Bi2GeO5 [Cmc21, No. 36], p-type carriers
functional: r²SCAN + SOC
thermopower S with 1e+18 carriers/cm³ at 600 K: 735 μV/K
thermopower S with 1e+19 carriers/cm³ at 600 K: 537 μV/K
thermopower S with 1e+20 carriers/cm³ at 600 K: 342 μV/K
thermopower S with 1e+21 carriers/cm³ at 600 K: 167 μV/K

stannite-type Cu2ZnGeTe4, electron carriers
functional: HSE06 + SOC
thermopower S with 1e+18 carriers/cm³ at 600 K: -121 μV/K
thermopower S with 1e+19 carriers/cm³ at 600 K: -230 μV/K
thermopower S with 1e+20 carriers/cm³ at 600 K: -105 μV/K

NaDyS2 [R-3m], electrons
functional: r²SCAN + SOC
thermopower S with 1e+18 carriers/cm³ at 600 K: -625 μV/K
thermopower S with 1e+19 carriers/cm³ at 600 K: -427 μV/K
thermopower S with 1e+20 carriers/cm³ at 600 K: -235 μV/K
thermopower S with 1e+21 carriers/cm³ at 600 K: -83 μV/K

LiSrSbS3 [P21/c], electrons
functional: HSE06 + SOC
thermopower S with 1e+18 carriers/cm³ at 600 K: -506 μV/K
thermopower S with 1e+19 carriers/cm³ at 600 K: -310 μV/K
thermopower S with 1e+20 carriers/cm³ at 600 K: -137 μV/K
thermopower S with 1e+21 carriers/cm³ at 600 K: -42 μV/K

Mg2ZnCrN4 [I-42m, No. 121], electron carriers
functional: r²SCAN + SOC
remark: The undoped crystal's own electrons and holes change the coefficient by 10 μV/K or more up to 10¹⁸ per cm³ at 900 K, and the second set's often at heavier doping and lower temperature too. Those values hang on the gap, and on giving electrons and holes the same relaxation time. r2SCAN usually makes a gap too narrow. HSE06 gives these bands a gap of 1.91 eV
thermopower S with 1e+18 carriers/cm³ at 600 K: -617 μV/K
thermopower S with 1e+19 carriers/cm³ at 600 K: -419 μV/K
thermopower S with 1e+20 carriers/cm³ at 600 K: -230 μV/K
thermopower S with 1e+21 carriers/cm³ at 600 K: -84 μV/K

Ba3In2O5Cl2 [I4/mmm, No. 139], p-type carriers
functional: r²SCAN + SOC
thermopower S with 1e+18 carriers/cm³ at 600 K: 622 μV/K
thermopower S with 1e+19 carriers/cm³ at 600 K: 424 μV/K
thermopower S with 1e+20 carriers/cm³ at 600 K: 226 μV/K
thermopower S with 1e+21 carriers/cm³ at 600 K: 62 μV/K

Ag2MgSnSe4 [I-42m], holes
functional: r²SCAN + SOC
remark: The undoped crystal's own electrons and holes change the coefficient by 10 μV/K or more up to 10¹⁸ per cm³ at 600 K and up to 10¹⁹ at 900 K, and the second set's often at heavier doping and lower temperature too. Those values, of which some even have their sign reversed, hang on the gap, and on giving electrons and holes the same relaxation time. r2SCAN usually makes a gap too narrow. HSE06 gives these bands a gap of 0.97 eV
thermopower S with 1e+18 carriers/cm³ at 600 K: 295 μV/K
thermopower S with 1e+19 carriers/cm³ at 600 K: 460 μV/K
thermopower S with 1e+20 carriers/cm³ at 600 K: 278 μV/K
thermopower S with 1e+21 carriers/cm³ at 600 K: 133 μV/K

ordered Ba2AuAs0.5P0.5 [P2/m, No. 10], p-type carriers
functional: r²SCAN + SOC
remark: The undoped crystal's own electrons and holes change the coefficient by 10 μV/K or more up to 10¹⁹ per cm³ at 600 K and up to 10²⁰ at 900 K, and the second set's often at heavier doping and lower temperature too. Those values, of which some even have their sign reversed, hang on the gap, and on giving electrons and holes the same relaxation time. r2SCAN usually makes a gap too narrow. HSE06 gives these bands a gap of 0.93 eV
thermopower S with 1e+18 carriers/cm³ at 600 K: -158 μV/K
thermopower S with 1e+19 carriers/cm³ at 600 K: 581 μV/K
thermopower S with 1e+20 carriers/cm³ at 600 K: 414 μV/K
thermopower S with 1e+21 carriers/cm³ at 600 K: 226 μV/K

AgZn2AlSe4 [I-42m, No. 121], electron carriers
functional: HSE06 + SOC
thermopower S with 1e+18 carriers/cm³ at 600 K: -343 μV/K
thermopower S with 1e+19 carriers/cm³ at 600 K: -161 μV/K
thermopower S with 1e+20 carriers/cm³ at 600 K: -49 μV/K

Zn2PdO4 [Imma, No. 74], p-type carriers
functional: HSE06 + SOC
thermopower S with 1e+18 carriers/cm³ at 600 K: 664 μV/K
thermopower S with 1e+19 carriers/cm³ at 600 K: 466 μV/K
thermopower S with 1e+20 carriers/cm³ at 600 K: 272 μV/K
thermopower S with 1e+21 carriers/cm³ at 600 K: 113 μV/K

PtIn6Si2O9 [Fm-3m], electrons
functional: HSE06 + SOC
thermopower S with 1e+18 carriers/cm³ at 600 K: -559 μV/K
thermopower S with 1e+19 carriers/cm³ at 600 K: -362 μV/K
thermopower S with 1e+20 carriers/cm³ at 600 K: -177 μV/K
thermopower S with 1e+21 carriers/cm³ at 600 K: -53 μV/K

KCuZrSe3 [Cmcm, No. 63], electron carriers
functional: r²SCAN + SOC
remark: The undoped crystal's own electrons and holes change the coefficient by 10 μV/K or more up to 10¹⁹ per cm³ at 600 K and up to 10²⁰ at 900 K, and the second set's often at heavier doping and lower temperature too. Those values hang on the gap, and on giving electrons and holes the same relaxation time. r2SCAN usually makes a gap too narrow. HSE06 gives these bands a gap of 0.96 eV
thermopower S with 1e+18 carriers/cm³ at 600 K: -171 μV/K
thermopower S with 1e+19 carriers/cm³ at 600 K: -463 μV/K
thermopower S with 1e+20 carriers/cm³ at 600 K: -289 μV/K
thermopower S with 1e+21 carriers/cm³ at 600 K: -90 μV/K

NaHF2 [I4/mcm, No. 140], p-type carriers
functional: HSE06 + SOC
thermopower S with 1e+18 carriers/cm³ at 600 K: 915 μV/K
thermopower S with 1e+19 carriers/cm³ at 600 K: 716 μV/K
thermopower S with 1e+20 carriers/cm³ at 600 K: 518 μV/K
thermopower S with 1e+21 carriers/cm³ at 600 K: 320 μV/K

CaMgP2O7 [P-1], holes
functional: r²SCAN + SOC
remark: The holes are so heavy that they may hop rather than move in bands, which the calculation assumes
thermopower S with 1e+18 carriers/cm³ at 600 K: 776 μV/K
thermopower S with 1e+19 carriers/cm³ at 600 K: 578 μV/K
thermopower S with 1e+20 carriers/cm³ at 600 K: 379 μV/K
thermopower S with 1e+21 carriers/cm³ at 600 K: 173 μV/K

Cs2Au2SnS4 [Fddd, No. 70], electron carriers
functional: r²SCAN + SOC
thermopower S with 1e+18 carriers/cm³ at 600 K: -488 μV/K
thermopower S with 1e+19 carriers/cm³ at 600 K: -294 μV/K
thermopower S with 1e+20 carriers/cm³ at 600 K: -135 μV/K
thermopower S with 1e+21 carriers/cm³ at 600 K: -57 μV/K

NaCl-type SrSe, electron carriers
functional: HSE06 + SOC
thermopower S with 1e+18 carriers/cm³ at 600 K: -576 μV/K
thermopower S with 1e+19 carriers/cm³ at 600 K: -379 μV/K
thermopower S with 1e+20 carriers/cm³ at 600 K: -191 μV/K
thermopower S with 1e+21 carriers/cm³ at 600 K: -57 μV/K